We ran r2SCAN meta-GGA on orthorhombic ZnSiO3 (space group No. 72) and found that its theoretical least direct gap is 4.43 eV.

We ran r²SCAN+rVV10 on Cs4Pm3BiS8 (space group R-3m) and found that its formation energy is -1.84 eV per atom.

When trigonal Ba3CePu2O9 (space group No. 164) is calculated with r2SCAN meta-GGA, the net magnetic moment is 0.00 μB per atom.

We ran r2SCAN meta-GGA on orthorhombic Sr3Pt4Al4 (space group No. 63) and found that its mean Bader basin volume (Sr) is 20.0 Å³, its mean Bader basin volume (Pt) is 38.6 Å³ and its mean Bader basin volume (Al) is 7.8 Å³.